With r²SCAN, we obtain for Ag2HgSnTeSe3 [Cm] a mean distance from the Ag site to its 4 nearest neighbours of 2.677 Å.

With r²SCAN, we obtain for Ag2SrI4 [C2/m] a mean distance from the Ag site to its 4 nearest neighbours of 2.875 Å.

Calculations on Ag2ZnSnSe3S [Cm] with r²SCAN yield a mean distance from the Ag site to its 4 nearest neighbours of 2.620 Å.

With r²SCAN, we obtain for ordered AgInSe1.5Te0.5 [C2] a mean distance from the Ag site to its 4 nearest neighbours of 2.695 Å.